Simulation summary

According to r2SCAN, Nb2Ir6B (space group Fm-3m, No. 225) has a ΔHf of -0.54 eV per atom.
According to r2SCAN, LaPd3Sb2 (space group C2/m, No. 12) has a ΔHf of -0.88 eV per atom.